* Zn on Sn's site beside a vacancy of S in free-standing monolayer 1T-SnS2: r2SCAN+rVV10 (remark: not checked against measurements) pairing energy (positive means attraction) for neutral pair from neutral constituents 2.30 eV
* Y_Mo–V_Se complex in free-standing monolayer 2H-MoSe2: DFT-HSE06 (remark: not checked against measurements) pairing energy (positive means attraction) for neutral pair from neutral constituents 0.86 eV
* coplanar S_Se–V_Se defect pair in 2D 2H-WSe2 (free-standing monolayer): DFT-HSE06 (remark: not checked against measurements) pairing energy (positive means attraction) for neutral pair from neutral constituents -0.01 eV
* vacancy of B beside O on N's site in free-standing monolayer h-BN: r2SCAN+rVV10 (remark: not checked against measurements) pairing energy (positive means attraction) for neutral pair from neutral constituents 6.14 eV